Crystal; Method; Remark; Common logarithm of the rate constant of the forward reaction in s⁻¹ per site, at 200 °C and unit coverages; Common logarithm of the rate constant of the forward reaction in s⁻¹ per site, at 300 °C and unit coverages; Common logarithm of the rate constant of the forward reaction in s⁻¹ per site, at 400 °C and unit coverages
conversion of surface-bound cyclo[C(CHCH)CHCHCHCHCH] to cyclo[C(CHCH)CCHCHCHCH] by O adatoms, with OH* as co-product, on Mo(321); harmonic transition-state theory on rev-vdW-DF2; "this method missed its lab check on barriers; the barrier may be too low, as DFT didn't follow the whole path; a lower minimum lies just before the saddle"; -0.8; 1.6; 3.3